DFT results

Task: estimate the HSE06 result for a substitutional Ga impurity at the Sn site (GaSn) in tetragonal rutile SnO2 (charge 0, spin 1/2, about C2v symmetry, nucleus: Sn with 6 O at 2.05 to 2.09 Å, 4.75 Å from the atom with the most spin) (remark: the isotropic part lacks core polarization).
Answer: ¹¹⁹Sn isotropic hyperfine parameter 11.7 MHz and anisotropic part (A∥ − a)/2 of the ¹¹⁹Sn hyperfine interaction 0.44 MHz